DFT-LDA predicts that Mg4PbSiO8 [P3m1, No. 156] has a volume of 11.2 Å³ per atom. DFT (PBEsol) predicts that YSc2InN4 [P4mm, No. 99] (+2.25% biaxial strain in the (001) plane, other dimensions held) has an energy relative to the unstrained cell of 15.69 meV/atom and a mean in-plane stress, positive in tension of 8.749 GPa. DFT (r2SCAN) predicts that SrBePH [P3m1, No. 156] (on the lattice of CaBePH) has a mean distance to the nearest neighbour of 1.829 Å and a mean distance from the Sr site to its 3 nearest neighbours of 2.238 Å. DFT (PBEsol) predicts that ordered CsAcSe0.5S1.5 [Pm, No. 6] has a volume of 34.7 Å³ per atom.